formula & symmetry & theory & E$_{form}$ [eV per atom] \\
\hline
Nb$_{12}$InSnSi$_{4}$C$_{6}$ & P-6 & r²SCAN & -0.55 \\